Computed values

| formula | symmetry | theory | result |
|---|---|---|---|
| K₄NaCu₃F₁₂ | Im3̄m, #229 | r2SCAN shifted to the HSE06 gap | limiting efficiency of a 0.5-micrometre-thick solar cell based on the direct absorption spectrum 33.5 % |
| Zr3Co8Ir | R3m | r²SCAN | E_f -0.25 eV per atom |
| KTb(SeO4)2 | P-3 | r2SCAN shifted to the HSE06 gap | index of refraction at 589 nm for light polarized perpendicular to the c-axis 1.64; real part of the refractive index for E ∥ c at 589 nm 1.67 |
| La₅Ge₂C₂ | Pbam, #55 | r²SCAN | imaginary part of the dielectric constant due to interband transitions at 3 eV 11; imaginary part of the dielectric constant due to interband transitions at 5 eV 7.6 |